Simulation summary

| formula | case | method | remark | result |
|---|---|---|---|---|
| monolayer MoTe2 with an adsorbed Bi_3 cluster | lowest-energy isomer identified, without surface reaction | rev-vdW-DF2 | the same calculation in r2SCAN+rVV10 missed its lab check | cluster binding energy per atom vs. separated adatoms on the surface (positive = bound) 1.55 eV; single-atom removal energy, referenced to an isolated adatom on the surface 2.18 eV; energy released per atom on forming the adsorbed cluster from free gas-phase atoms (positive if exothermic) 2.01 eV |
| Nb_6 cluster on TiN(111) with NH at 100% of the next-layer N sites | lowest-energy isomer identified, without surface reaction | RPBE | the same calculation in r2SCAN+rVV10 missed its lab check; a larger cell may hold a lower, longer shape; rests on an intact structure that is metastable against reacting with the surface; a cluster reacted with the surface in this method; an idealized termination; the flat form isn't level | cluster binding energy per atom vs. separated adatoms on the surface (positive = bound) 0.41 eV; single-atom removal energy, referenced to an isolated adatom on the surface 0.64 eV; E_form per atom (vs. bulk metal) 1.75 eV; energy released per atom on forming the adsorbed cluster from free gas-phase atoms (positive if exothermic) 4.64 eV; energy required to break up into separate 4- and 2-atom clusters on the surface 0.66 eV; energy required to break up into separate 3- and 3-atom clusters on the surface 0.94 eV |
| cluster of 5 Bi atoms on the bare GaAs(110) surface | lowest-energy isomer identified, without surface reaction | r²SCAN+rVV10 | this method missed its lab check | cluster binding energy per atom vs. separated adatoms on the surface (positive = bound) 0.72 eV; single-atom removal energy, referenced to an isolated adatom on the surface 0.41 eV; energy released per atom on forming the adsorbed cluster from free gas-phase atoms (positive if exothermic) 2.50 eV; energy required to break up into separate 3- and 2-atom clusters on the surface 1.43 eV |
| cluster of 2 Pt atoms on the bare NiAl(110) surface | lowest-energy isomer identified, without surface reaction | RPBE | the same calculation in r2SCAN+rVV10 missed its lab check | cluster binding energy per atom vs. separated adatoms on the surface (positive = bound) 0.08 eV; single-atom removal energy, referenced to an isolated adatom on the surface 0.16 eV; E_form per atom (vs. bulk metal) 0.02 eV; energy released per atom on forming the adsorbed cluster from free gas-phase atoms (positive if exothermic) 4.81 eV |